{"compound": "W(110) (clean surface)", "system": "tetrakis(dimethylamido)hafnium adsorbed on a full inhibitor layer of benzenethiol (bound by PhSH → C6H5S* + ½ H2; 2.0 per nm²), less one molecule per cell,, 1.48 nm² cell", "method": "r2SCAN+rVV10", "remark": "not checked against measurements", "molecular adsorption energy (negative if bound) [eV]": -2.33}
{"compound": "amorphous HfO2 with 6.7 OH per nm²", "system": "reaction Hf(NEtMe)4 → Hf(NEtMe)3* + NEtMe* (Hf(NEtMe)4 = tetrakis(ethylmethylamido)hafnium), 1.19 nm² cell, gas at 10 Pa", "method": "transition-state theory on rev-vdW-DF2//r2SCAN+rVV10", "remark": "this method missed its lab check on sticking probabilities; crowded by its periodic images; includes a rearrangement of the surface; one patch of a glass that a learned potential made; with estimated vibrations", "log10 of the forward rate constant from the adsorbed state (s⁻¹) at 250 °C": -1.2}
{"compound": "bare TiN(100)", "system": "reaction Ru(cymene)(chd) → Ru(chd)* + cymene* (Ru(cymene)(chd) = (1,3-cyclohexadiene)(p-cymene)ruthenium) at a full inhibitor layer of aniline (bound by aniline → C6H6N* + ½ H2; 4.5 per nm²), less one molecule per cell,, 1.78 nm² cell", "method": "optB88-vdW//r2SCAN+rVV10", "remark": "not checked against measurements; from a constrained structure, not a true saddle; its electronic state is in doubt; the inhibitors move aside, over an unknown barrier", "energy barrier with respect to the adsorbed state [eV]": 5.46}
{"compound": "methylated a-SiO2 representing SiOCH, with surface densities of 2.8 nm⁻² for Si-CH3 and 1.4 nm⁻² for OH", "system": "reaction O-H* + NiCp2 → O-Ni(C5H5)* + CpH (NiCp2 = bis(cyclopentadienyl)nickel) at a full inhibitor layer of (dimethylamino)trimethylsilane (bound by SiMe3(NMe2) + H* → SiC3H9* + C2H7N; 0.7 per nm²), 1.45 nm² cell", "method": "optB88-vdW//r2SCAN+rVV10", "remark": "not checked against measurements; one patch of a glass that a learned potential made; the slab may have a lower form", "transition-state energy referenced to the reactants at infinite separation [eV]": 0.46, "energy barrier with respect to the adsorbed state [eV]": 1.23, "ΔETS, inhibited minus uninhibited surface, each at its best site [eV]": 0.43, "adsorbed-product state energy with respect to the isolated reactants [eV]": -0.31, "reaction energy from the separated reactants to the separated products [eV]": 0.62}
{"compound": "amorphous Si3N4 with 4.3 NH2 and 4.3 NH per nm², carrying the product of N-H* + Ru(acac)2(CO)2 → N-Ru(acac)(CO)2* + Hacac", "system": "reaction Ru(acac)(CO)2* + H2 → RuH(CO)2* + Hacac, 2.33 nm² cell", "method": "r2SCAN+rVV10", "remark": "its edge-sharing tetrahedra may be unusually reactive; one patch of a glass that a learned potential made; the precursor's own reaction is doubtful; the slab has a lower form", "length of the Ru-H bond created by the reaction, measured in the product [Å]": 1.57}
{"compound": "clean a-Al2O3 surface", "system": "HfCl4 adsorbed on a full inhibitor layer of aniline (bound by aniline → C6H6N* + H*; 2.7 per nm²), 1.11 nm² cell", "method": "r2SCAN+rVV10", "remark": "one patch of a glass that a learned potential made", "smallest separation between an Cl atom of the molecule and an H atom of an inhibitor [Å]": 2.27, "smallest separation between an Hf atom of the molecule and an N atom of an inhibitor [Å]": 2.30, "precursor Hf height above the top non-hydrogen atom of the undisturbed layer [Å]": -0.9, "net Bader charge on the adsorbed molecule [e]": -0.12}
{"compound": "a-MoO3 with 4.1 OH/nm² (Mo native oxide model)", "system": "reaction C4H12NSi* + H2 → C4H13NSi + H* at a full inhibitor layer of bis(dimethylamino)dimethylsilane (bound by SiMe2(NMe2)2 + H* → SiC4H12N* + C2H7N; 2.0 per nm²), 1.46 nm² cell", "method": "r2SCAN+rVV10", "remark": "this method missed its lab check on layers' densities and losses; one patch of a glass that a learned potential made", "reaction energy from the separated reactants to the separated products [eV]": 1.83}
{"compound": "bare Ru(0001)", "system": "reaction Hf(NMe2)4 → C8H23HfN4* + H* (by C-H scission; Hf(NMe2)4 = tetrakis(dimethylamido)hafnium) at a full inhibitor layer of 1,3-diisopropylimidazol-2-ylidene (bound by IiPr → C9H15N2* + ½ H2; 1.9 per nm²), less one molecule per cell,, 1.57 nm² cell, gas at 10 Pa", "method": "transition-state theory on r2SCAN+rVV10", "remark": "not checked against measurements; from a constrained structure, not a true saddle; the top may be a constrained point on the way into the layer; with estimated vibrations", "Arrhenius activation energy at 250 °C, relative to the adsorbed state [eV]": 0.15, "log10 of the prefactor of the reaction from the adsorbed state in s⁻¹ at 250 °C": 9.0, "log10 of the forward rate constant from the adsorbed state (s⁻¹) at 250 °C": 7.5, "log10 of the reverse rate constant in s⁻¹ at 250 °C": -0.5, "log10 of the reactive sticking coefficient at 250 °C": -0.9}
{"compound": "Co(0001) (clean surface)", "system": "reaction Ru(chd)(CO)3 → Ru(CO)3* + chd* (Ru(chd)(CO)3 = tricarbonyl(1,3-cyclohexadiene)ruthenium), 0.84 nm² cell, gas at 10 Pa", "method": "transition-state theory on optB88-vdW//r2SCAN+rVV10", "remark": "r2SCAN+rVV10 missed its lab check on sticking probabilities; from a constrained structure, not a true saddle; with estimated vibrations", "log10 of the forward rate constant from the adsorbed state (s⁻¹) at 250 °C": 4.6}
{"compound": "Pt(111) (clean surface)", "system": "reaction Ru(EtCp)(dmpd) → C14H19Ru* + H* (by C-H scission; Ru(EtCp)(dmpd) = (2,4-dimethylpentadienyl)(ethylcyclopentadienyl)ruthenium), 1.07 nm² cell", "method": "RPBE//r2SCAN+rVV10", "remark": "not checked against measurements; its electronic state is in doubt", "annealed-surface reaction energy, separated reactants to adsorbed products [eV]": 0.71}
{"compound": "Cu(111) (clean surface)", "system": "reaction HfCp(NMe2)3 → C11H22HfN3* + H* (by C-H scission; HfCp(NMe2)3 = (cyclopentadienyl)tris(dimethylamido)hafnium) at a full inhibitor layer of octylphosphonic acid (bound by OctPO3H2 → PC8H18O3* + ½ H2; 5.4 per nm²), 1.48 nm² cell, gas at 10 Pa", "method": "transition-state theory on optB88-vdW//r2SCAN+rVV10", "remark": "not checked against measurements; a surface atom is drawn up, over an unknown barrier; from a constrained structure, not a true saddle; its electronic state is in doubt; the final products' energy is unknown; with estimated vibrations", "base-10 logarithm of the per-site net rate in s⁻¹ at 150 °C, assuming no competing reactions": -44.1, "base-10 logarithm of the per-site net rate in s⁻¹ at 250 °C, assuming no competing reactions": -36.2, "base-10 logarithm of the per-site net rate in s⁻¹ at 350 °C, assuming no competing reactions": -30.8}
{"compound": "Mo(110) (clean surface)", "system": "reaction Ta(NtBu)(NMe2)3 → Ta(NtBu)(NMe2)2* + NMe2* (Ta(NtBu)(NMe2)3 = (tert-butylimido)tris(dimethylamido)tantalum) at a full inhibitor layer of butanethiol (bound by BuSH → C4H9S* + ½ H2; 5.9 per nm²), 1.54 nm² cell", "method": "r2SCAN+rVV10", "remark": "not checked against measurements; from a constrained structure, not a true saddle", "transition-state energy referenced to the reactants at infinite separation [eV]": 7.57, "energy barrier with respect to the adsorbed state [eV]": 8.23, "ΔETS, inhibited minus uninhibited surface, each at its best site [eV]": 11.45}
{"compound": "NH2/H-terminated Si(100)-(2×1) (one of each per dimer, all NH2 on the same side of the dimer row)", "system": "tetrakis(ethylmethylamido)hafnium adsorbed, 1.18 nm² cell, gas at 10 Pa", "method": "transition-state theory on r2SCAN+rVV10", "remark": "not checked against measurements; crowded by its periodic images", "log10(equilibrium coverage) of the molecularly adsorbed species at 250 °C, as a fraction of sites and with reactions neglected": -8.7}
{"compound": "amorphous Ta2O5 with 4.7 OH per nm², carrying the product of O-H* + Ru(cymene)(chd) → O-Ru(cymene)(chd·H)*", "system": "reaction Ru(cymene)(chd·H)* + H2 → RuH(cymene)(chd·H)* + H* (with that H on an atom that held the fragment), 1.27 nm² cell, gas at 10 Pa", "method": "transition-state theory on HSE06-D3(BJ)//r2SCAN+rVV10", "remark": "not checked against measurements; a lower path may exist; one patch of a glass that a learned potential made; the slab has a lower form; with estimated vibrations", "log10 of the forward rate constant from the adsorbed state (s⁻¹) at 250 °C": 1.9}